Calculated properties

According to r²SCAN, SiSn in P6₃mc ((0001) biaxial strain, ε = -1.5%) has a volume per atom of 26.6 A^3/atom.

At the PBEsol level, Hf3Ni2Cu in P4/mmm shows an elastic modulus C33 of 191.1 GPa, an elastic modulus C44 of 46.14 GPa, a νH of 0.382, a polycrystalline longitudinal sound velocity of 4.085 km s⁻¹, an aggregate shear-wave velocity VS of 1.783 km s⁻¹ and an elastic-constant Debye temperature TD of 239.1 K.

At the PET-MAD-S 1.6 (machine-learned potential) level, As₃Ga₅N₂ in Imm2 shows a formation energy from the elements of -0.30 eV atom⁻¹.

According to LDA, CHf₂N₂Nb₂ in Imm2 has an electronic DOS in a window of about ±0.2 eV centered on the Fermi energy of 0.391 states/eV per atom.

According to GFN1-xTB (tight binding), Pb₄SSe₂Te in Cm (+2% [001] uniaxial strain, lateral dimensions fixed) (remark: without LO-TO splitting) has a highest optical phonon frequency at Γ of 243 1/cm.

According to LDA, PbZrO3 in P21/m (remark: doubtful: it includes the strain energy of another functional's geometry) has a formation energy from the elements of -2.80 eV atom⁻¹.

According to PBEsol, CoNb₂Ru₃ in R3̄m has an elastic modulus C33 of 458.6 GPa, an elastic modulus C44 of 104.6 GPa, a νH of 0.327, a polycrystalline longitudinal sound velocity of 6.315 km s⁻¹, an aggregate shear-wave velocity VS of 3.199 km s⁻¹ and an elastic-constant Debye temperature TD of 438.5 K.

According to PBEsol+SOC, Mo₂TaW in P4/mmm (in the unit cell of WMo₂Cr) has an electronic DOS in a window of about ±0.2 eV centered on the Fermi energy of 0.446 states/eV per atom and an average vF of 7.527 10⁵ m/s.

According to PET-MAD-S 1.6 (machine-learned potential), ScTlGeBr6 in P312 has a shear modulus (VRH average) of 5.40 GPa, an isotropic Young's modulus in the Voigt–Reuss–Hill (VRH) scheme of 14.44 GPa, an elastic modulus C11 of 29.65 GPa, an elastic modulus C12 of 16.24 GPa, an elastic modulus C13 of 11.58 GPa and an elastic modulus C33 of 13.14 GPa.

At the HSE06 level, Heusler TiRu2Sn in Fm-3m shows a calculated direct gap Eg,dir of 0.737 eV.

At the r²SCAN level, AsPSn₂ in R3m shows a calculated direct gap Eg,dir of 1.432 eV.

At the PBEsol level, Mn₄SSeTe₃Zn in Cm (remark: not the ground state) shows a volume per atom of 26.4 A^3/atom.